compound & theory & remark & result \\
\hline
O adatom on the Se side of free-standing monolayer Janus 2H-MoSSe & rev-vdW-DF2 & its spin or shape changed in this method; such values missed their lab check & transition level above valence band (0/-1) 1.97 eV; transition level below conduction band (0/-1) -0.36 eV; transition level relative to the vacuum level (0/-1) -3.89 eV \\
single C-for-B substitution adjacent to adsorbed atomic hydrogen in a monolayer of hexagonal BN in vacuum & dielectric-dependent range-separated hybrid r2SCAN & a charge is only barely stable; such values missed their lab check & transition level above valence band (0/-1) 7.68 eV; transition level relative to the vacuum level (0/-1) -0.16 eV \\